First-principles data

Within HISS, missing O atom with N added, near the boundary of amorphous Al2O3 on amorphous InGaZn4O7 (0.2 angstroms inside the Al2O3 (amorphous) from interface 1) (remark: one site in one model; a nearby site is lower; a lower state of another sort isn't counted; a lower structure may be missing; includes a wider rearrangement of the stack; not checked against measurements) is found to have a passivation reaction energy at the midgap Fermi level of amorphous InGaZn4O7, chemical potential set by N2 molecules (negative if exothermic) of 2.49 eV and an E_reaction (passivation by NH3, −3/2 H2) at EF = E_midgap of a-InGaZn4O7, negative for exothermic of 3.72 eV.

Within HSE06, missing O atom with N added, near the boundary of amorphous HfO2 on amorphous InGaZn4O7 (0.2 angstroms inside the HfO2 (amorphous) from interface 1) (remark: one site in one model; the defect moves or rebonds away from this site; a lower structure may be missing; includes a wider rearrangement of the stack; not checked against measurements) is found to have a passivation reaction energy at the midgap Fermi level of amorphous InGaZn4O7, chemical potential set by N2 molecules (negative if exothermic) of 4.22 eV and an E_reaction (passivation by NH3, −3/2 H2) at EF = E_midgap of a-InGaZn4O7, negative for exothermic of 5.33 eV.

missing O atom with N added, near the boundary of amorphous Al2O3 on amorphous InGa3Zn2O8 (4.9 angstroms inside the InGa3Zn2O8 (amorphous) from interface 1) was studied in r2SCAN (remark: one site in one model; a lower structure may be missing; includes a wider rearrangement of the stack; not checked against measurements), where its passivation reaction energy at the midgap Fermi level of amorphous InGa3Zn2O8, chemical potential set by N2 molecules (negative if exothermic) equals 2.23 eV and its E_reaction (passivation by NH3, −3/2 H2) at EF = E_midgap of a-InGa3Zn2O8, negative for exothermic equals 3.22 eV.

Within HISS, an O vacancy with added N near the interface of amorphous Al2O3 on amorphous In3GaZn2O8 (2.6 Å into the amorphous In3GaZn2O8 from interface 1) (remark: one site in one model; the defect moves or rebonds away from this site; a lower structure may be missing; includes a wider rearrangement of the stack; not checked against measurements) is found to have a passivation reaction energy at the midgap Fermi level of amorphous In3GaZn2O8, chemical potential set by N2 molecules (negative if exothermic) of 2.47 eV and an E_reaction (passivation by NH3, −3/2 H2) at EF = E_midgap of a-In3GaZn2O8, negative for exothermic of 3.69 eV.